{"compound": "Cu₄PtMn", "space_group": "#12", "method": "DFT-r2SCAN", "platinum electric field gradient (Vzz) [×10²¹ V/m²]": -4.65, "(Vxx − Vyy)/Vzz at the Pt site": 0.31}
{"compound": "Sr4AuN2", "space_group": "Cmcm", "method": "r2SCAN+rVV10", "gold electric field gradient (Vzz) [×10²¹ V/m²]": 14.1, "(Vxx − Vyy)/Vzz at the Au site": 0.80, "magnitude of the Au quadrupole coupling constant [MHz]": 187, "highest-frequency Au NQR line [MHz]": 103}
{"compound": "Zn₂Au₂Pd₃", "space_group": "#12", "method": "DFT-r2SCAN", "gold electric field gradient (Vzz) [×10²¹ V/m²]": 11.7, "(Vxx − Vyy)/Vzz at the Au site": 0.13, "magnitude of the Au quadrupole coupling constant [MHz]": 154, "highest-frequency Au NQR line [MHz]": 77.4}
{"compound": "HgGaAlTe2Se2", "space_group": "C2", "method": "r2SCAN+rVV10", "mercury electric field gradient (Vzz) [×10²¹ V/m²]": -11.4, "(Vxx − Vyy)/Vzz at the Hg site": 0.06, "magnitude of the Hg quadrupole coupling constant [MHz]": 107, "highest-frequency Hg NQR line [MHz]": 53.4}
{"compound": "AuRb₃Cs₂P₂", "space_group": "#194", "method": "r2SCAN+rVV10", "gold electric field gradient (Vzz) [×10²¹ V/m²]": -62.7, "(Vxx − Vyy)/Vzz at the Au site": 0.00}
{"compound": "PtRh₅Mn₆", "space_group": "#71", "method": "DFT-r2SCAN", "platinum electric field gradient (Vzz) [×10²¹ V/m²]": -2.93, "(Vxx − Vyy)/Vzz at the Pt site": 0.46}
{"compound": "Y2ZrRhPt2Zn3", "space_group": "Amm2", "method": "DFT-r2SCAN", "yttrium electric field gradient (Vzz) [×10²¹ V/m²]": -1.86}
{"compound": "HgSe", "space_group": "#62", "method": "r2SCAN+rVV10", "mercury electric field gradient (Vzz) [×10²¹ V/m²]": 53.0, "(Vxx − Vyy)/Vzz at the Hg site": 0.23, "magnitude of the Hg quadrupole coupling constant [MHz]": 496, "highest-frequency Hg NQR line [MHz]": 250}
{"compound": "Ir₂Ta₂La", "space_group": "#139", "method": "DFT-r2SCAN", "iridium electric field gradient (Vzz) [×10²¹ V/m²]": -19.8, "(Vxx − Vyy)/Vzz at the Ir site": 0.00, "magnitude of the Ir quadrupole coupling constant [MHz]": 391, "highest-frequency Ir NQR line [MHz]": 195}
{"compound": "Au₃Ag₆Pd₂", "space_group": "#2", "method": "DFT-r2SCAN", "palladium electric field gradient (Vzz) [×10²¹ V/m²]": 1.31, "(Vxx − Vyy)/Vzz at the Pd site": 0.52, "magnitude of the Pd quadrupole coupling constant [MHz]": 20.9, "highest-frequency Pd NQR line [MHz]": 5.98}
{"compound": "Al₃AuMg₂", "space_group": "#194", "method": "DFT-r2SCAN", "gold electric field gradient (Vzz) [×10²¹ V/m²]": -14.9, "(Vxx − Vyy)/Vzz at the Au site": 0.00}
{"compound": "AuNiSr₂N", "space_group": "#123", "method": "DFT-r2SCAN", "gold electric field gradient (Vzz) [×10²¹ V/m²]": -10.3, "(Vxx − Vyy)/Vzz at the Au site": 0.00, "magnitude of the Au quadrupole coupling constant [MHz]": 136, "highest-frequency Au NQR line [MHz]": 67.8}
{"compound": "AuSn3Te4", "space_group": "R3m", "method": "r2SCAN+rVV10", "gold electric field gradient (Vzz) [×10²¹ V/m²]": -4.83, "(Vxx − Vyy)/Vzz at the Au site": 0.00, "magnitude of the Au quadrupole coupling constant [MHz]": 63.8, "highest-frequency Au NQR line [MHz]": 31.9}
{"compound": "IrCrTe₄", "space_group": "#12", "method": "r2SCAN+rVV10", "iridium electric field gradient (Vzz) [×10²¹ V/m²]": -4.82, "(Vxx − Vyy)/Vzz at the Ir site": 0.15}
{"compound": "Al₃AuIrNiZr₃", "space_group": "#174", "method": "DFT-r2SCAN", "gold electric field gradient (Vzz) [×10²¹ V/m²]": 19.4, "(Vxx − Vyy)/Vzz at the Au site": 0.00, "magnitude of the Au quadrupole coupling constant [MHz]": 257, "highest-frequency Au NQR line [MHz]": 128}
{"compound": "Pt₂Ir₂La₃Ge₄", "space_group": "#71", "method": "DFT-r2SCAN", "iridium electric field gradient (Vzz) [×10²¹ V/m²]": -2.69, "(Vxx − Vyy)/Vzz at the Ir site": 0.97, "magnitude of the Ir quadrupole coupling constant [MHz]": 53.1, "highest-frequency Ir NQR line [MHz]": 30.4, "platinum electric field gradient (Vzz) [×10²¹ V/m²]": 44.0, "(Vxx − Vyy)/Vzz at the Pt site": 0.28}
{"compound": "IrLa₅Si₂", "space_group": "#62", "method": "DFT-r2SCAN", "iridium electric field gradient (Vzz) [×10²¹ V/m²]": 34.1, "(Vxx − Vyy)/Vzz at the Ir site": 0.69, "magnitude of the Ir quadrupole coupling constant [MHz]": 673, "highest-frequency Ir NQR line [MHz]": 362}
{"compound": "AuCoLa₂", "space_group": "#38", "method": "DFT-r2SCAN", "gold electric field gradient (Vzz) [×10²¹ V/m²]": -15.6, "(Vxx − Vyy)/Vzz at the Au site": 0.97}
{"compound": "Os₄CeP₁₂", "space_group": "#204", "method": "DFT-r2SCAN", "osmium electric field gradient (Vzz) [×10²¹ V/m²]": 16.0, "(Vxx − Vyy)/Vzz at the Os site": 0.00, "magnitude of the Os quadrupole coupling constant [MHz]": 332, "highest-frequency Os NQR line [MHz]": 166}
{"compound": "AuV₂N", "space_group": "#166", "method": "DFT-r2SCAN", "gold electric field gradient (Vzz) [×10²¹ V/m²]": -18.1, "(Vxx − Vyy)/Vzz at the Au site": 0.00}
{"compound": "PtRh₂W", "space_group": "#40", "method": "DFT-r2SCAN", "platinum electric field gradient (Vzz) [×10²¹ V/m²]": 2.47, "(Vxx − Vyy)/Vzz at the Pt site": 0.76}
{"compound": "ordered LiHg₀.₂Cd₀.₈", "space_group": "#123", "method": "DFT-r2SCAN", "mercury electric field gradient (Vzz) [×10²¹ V/m²]": -5.68, "(Vxx − Vyy)/Vzz at the Hg site": 0.00, "magnitude of the Hg quadrupole coupling constant [MHz]": 53.1, "highest-frequency Hg NQR line [MHz]": 26.6}
{"compound": "La2EuRhPt2Pb3", "space_group": "Amm2", "method": "DFT-r2SCAN", "platinum electric field gradient (Vzz) [×10²¹ V/m²]": 38.8, "(Vxx − Vyy)/Vzz at the Pt site": 0.18}
{"compound": "La6CBi2", "space_group": "Fm-3m", "method": "r2SCAN+rVV10", "lanthanum electric field gradient (Vzz) [×10²¹ V/m²]": -11.3, "magnitude of the La quadrupole coupling constant [MHz]": 56.3, "highest-frequency La NQR line [MHz]": 12.1}
{"compound": "Cu₃Pt₂", "space_group": "#12", "method": "DFT-r2SCAN", "platinum electric field gradient (Vzz) [×10²¹ V/m²]": -3.87, "(Vxx − Vyy)/Vzz at the Pt site": 0.58}
{"compound": "HgKI₃", "space_group": "#33", "method": "r2SCAN+rVV10", "mercury electric field gradient (Vzz) [×10²¹ V/m²]": 39.9, "(Vxx − Vyy)/Vzz at the Hg site": 0.08}
{"compound": "In₂Au₇AgSb₂", "space_group": "#12", "method": "DFT-r2SCAN", "silver electric field gradient (Vzz) [×10²¹ V/m²]": 0.27}
{"compound": "Zn₁₁PtY", "space_group": "#12", "method": "DFT-r2SCAN", "platinum electric field gradient (Vzz) [×10²¹ V/m²]": -3.49, "(Vxx − Vyy)/Vzz at the Pt site": 0.09}
{"compound": "Au₂Ba₃", "space_group": "#164", "method": "DFT-r2SCAN", "gold electric field gradient (Vzz) [×10²¹ V/m²]": -0.97, "(Vxx − Vyy)/Vzz at the Au site": 0.00, "magnitude of the Au quadrupole coupling constant [MHz]": 12.9, "highest-frequency Au NQR line [MHz]": 6.43}
{"compound": "Pt₂PdNi₂", "space_group": "#12", "method": "DFT-r2SCAN", "platinum electric field gradient (Vzz) [×10²¹ V/m²]": -1.61, "(Vxx − Vyy)/Vzz at the Pt site": 0.51}
{"compound": "Ga₄MnHgS₈", "space_group": "#81", "method": "DFT-r2SCAN", "mercury electric field gradient (Vzz) [×10²¹ V/m²]": 6.31, "(Vxx − Vyy)/Vzz at the Hg site": 0.00, "magnitude of the Hg quadrupole coupling constant [MHz]": 59.1, "highest-frequency Hg NQR line [MHz]": 29.5}
{"compound": "Ir₂CsSb₂", "space_group": "#139", "method": "r2SCAN+rVV10", "iridium electric field gradient (Vzz) [×10²¹ V/m²]": 12.8, "(Vxx − Vyy)/Vzz at the Ir site": 0.00}